Calculations on Mg4CdZnO6 [C2/m] with PBEsol (remark: without LO-TO splitting) yield a maximum zone-center phonon frequency (no LO-TO splitting) of 603 1/cm.
With GAM, we obtain for CdGaPSe [R3m] (remark: without LO-TO splitting) a maximum zone-center phonon frequency (no LO-TO splitting) of 296 1/cm.